Computed values

crystal & symmetry & system & method & result \\
\hline
ordered ZnS0.75Se0.25 & I4/mmm & - & DFT (PBEsol) & electronic density of states near the Fermi level (within about 0.2 eV) 0.277 states/eV per atom \\
Mo2PdSi3 & Amm2 & - & r2SCAN+SOC & electronic density of states near the Fermi level (within about 0.2 eV) 0.700 states/eV per atom \\
W4NbC5 & Amm2 & - & WC & electronic density of states near the Fermi level (within about 0.2 eV) 0.343 states/eV per atom \\
CuPdAs & P4/nmm & keeping the RhPdAs lattice & r2SCAN meta-GGA & electronic density of states near the Fermi level (within about 0.2 eV) 0.473 states/eV per atom; orientationally averaged unscreened plasma frequency 6.678 eV; ab-plane unscreened plasma frequency 7.071 eV; c-axis Drude plasma frequency 5.812 eV; orientationally averaged ρλ figure of merit 8.632 10⁻¹⁶ Ω m²; basal-plane ρλ 7.736 10⁻¹⁶ Ω m² \\